Computed values

crystal	system	theory	shortest bond from adsorbate Zn to surface O [angstrom]	largest change in Zn-C bond length on adsorption [angstrom]
ZnEt2 adsorbed on hydroxylated MgO(111), with 13.1 bridging OH per nm²	adsorbed without dissociation, 1.09/nm²	r2SCAN+rVV10	2.12	0.067